{"formula": "Sr2CN2H2", "sg": "P-3m1, no. 164", "xc": "mTASK", "hole mass (harmonic mean over directions) [m_e]": 1.795}
{"formula": "Ga2B4N3As3", "sg": "Amm2, no. 38", "xc": "r²SCAN+D3(BJ)", "hole mass (harmonic mean over directions) [m_e]": 0.465}